lithium lead iodide [R3̄, No. 148], (0001) facet by r2SCAN+rVV10 → ionization potential (IP) 6.63 eV
SnHgAg₂S₄ [I4̄2m, No. 121], (001) facet by r2SCAN → ionization potential (IP) 5.49 eV
niobia [Cmcm, No. 63], (021) facet by r2SCAN → ionization potential (IP) 8.40 eV; vs measured: Nb2O5 (phase not stated): ionisation energy 7.79 eV
gallium vanadate [Cmcm, No. 63], (112) facet by r2SCAN+U+rVV10 → ionization potential (IP) 8.11 eV
Ca3Ga2P4 [C2/c], (10-1) surface by r2SCAN → ionization potential (IP) 4.13 eV
TaInCa₂O₆ [P2₁/c, No. 14], (101̄) facet by r2SCAN → ionization potential (IP) 6.00 eV
ZnAl2Se4 [I-4], (100) surface by r2SCAN+rVV10 → ionization potential (IP) 6.12 eV
LuBaLiS₃ [C2/m, No. 12], (100) facet by r2SCAN → ionization potential (IP) 5.20 eV